Computed values

With DFT-PBE, we obtain for the HfTiGe2Si2 (100) surface (C2, no. 5) (6.6 Å thick film) a calculated band gap of 0.00 eV.